| Crystal | Space group | System | Functional | Heat-capacity-weighted anharmonic phonon linewidth as a percentage of frequency |
|---|---|---|---|---|
| MgBa$_2$B$_6$O$_{12}$ | R$\bar{3}$ | at a temperature of 600 K | r²SCAN | 4.1 |
| BaAgB9O15 | R3c | at 300 K | r²SCAN | 3.0 |
| YbO$_2$H$_2$Cl | Pnma | at a temperature of 300 K | r2SCAN+rVV10 | 1.8 |
| RbZnH$_2$Se$_2$O$_6$Cl | P2/c | at a temperature of 300 K | r²SCAN | 3.8 |
| Ca$_2$SiF$_8$ | C2/m | at a temperature of 300 K | r²SCAN | 2.6 |
| lithium barium phosphate (LiBaPO$_4$) | P31c | at a temperature of 300 K | r²SCAN | 6.5 |